DFT results

We ran r²SCAN+rVV10 on LiMnC2O6 (#2) and found that its crystallographic density Dx is 3.33 g/cm^3, its decomposition energy (negative if stable) is -25 meV/atom and its crystal binding energy relative to isolated atoms is 5.57 eV per atom.
We ran DFT (r2SCAN) on In3SbS2 (#71) and found that its heat of formation is -0.43 eV per atom.